Calculated properties

compound; system; functional; remark; log10 of the uptake rate on TiN(100) over that on SiO2 (150 °C); log10 of the uptake rate on TiN(100) over that on SiO2 (250 °C); log10 of the uptake rate on TiN(100) over that on SiO2 (350 °C)
bare TiN(100) vs. amorphous SiO2 (4.1 OH nm⁻²); "initial uptake of HfCl4 after the inhibitor ethanol (100 Pa; a full layer wherever it stays), precursor supplied at 10 Pa"; transition-state theory on rev-vdW-DF2//r2SCAN+rVV10 (no better than guessing on published processes); "this method missed its lab check on sticking probabilities; first steps on ideal surfaces, not a film's selectivity; one patch of a glass that a learned potential made; the slab has a lower form; this approach missed its lab check on selectivity; uptake on TiN(100) is rough"; -18.8; -15.6; -13.7